Calculated properties

Q: What does r2SCAN+rVV10 give for the removal of one surface atom as CuH(g) on initially unpassivated copper (110) surface with hydrogen adsorbed to an areal density of 16.7 atoms/nm² (0.72 nm² supercell) (remark: not checked against measurements; a rebuilt layer, which a real surface needn't reach; an upper bound)?
A: The lowest removal energy found among the sites, with any ligands supplied by the surface is 3.42 eV.

Q: What does RPBE//r2SCAN+rVV10 give for the removal of one surface atom as GeF4(g) on (100)-(2×1) Si0.5Ge0.5 with a single H on each dimer atom, having adsorbed 3.3 HF per nm² (1.23 nm² supercell) (remark: not checked against measurements; a rebuilt layer, which a real surface needn't reach; an upper bound; one random arrangement of the alloy)?
A: The lowest removal energy found among the sites, with any ligands supplied by the surface is 5.02 eV.

Q: What does RPBE//r2SCAN+rVV10 give for the removal of one surface atom as SiF4(g) on H-terminated Si(100)-(2×1), one H per dimer atom, with 5.1 HF per nm² adsorbed (1.18 nm² supercell) (remark: not checked against measurements; a rebuilt layer, which a real surface needn't reach; an upper bound)?
A: The lowest removal energy found among the sites, with any ligands supplied by the surface is 0.37 eV.

Q: What does r2SCAN+rVV10 give for the removal of one surface atom as WO2(g) on initially unpassivated tungsten (110) surface with oxygen adsorbed to an areal density of 3.5 atoms/nm² (0.85 nm² supercell) (remark: not checked against measurements; an upper bound)?
A: The lowest removal energy found among the sites, with any ligands supplied by the surface is 11.10 eV.

Q: What does r2SCAN+rVV10 give for the removal of one surface atom as AlCl3(g) on initially unpassivated aluminum (100) surface with chlorine adsorbed to an areal density of 6.3 atoms/nm² (1.27 nm² supercell) (remark: not checked against measurements; a rebuilt layer, which a real surface needn't reach; an upper bound)?
A: The lowest removal energy found among the sites, with any ligands supplied by the surface is 1.27 eV.

Q: What does rev-vdW-DF2//r2SCAN+rVV10 give for the removal of one surface atom as HfF4(g) on HF-treated amorphous HfO2 with 6.7 HF/nm² adsorbed on a surface that started with 6.7 OH/nm² (1.20 nm² supercell) (remark: not checked against measurements; a rebuilt layer, which a real surface needn't reach; an upper bound; one patch of a glass that a learned potential made)?
A: The lowest removal energy found among the sites, with any ligands supplied by the surface is 5.43 eV.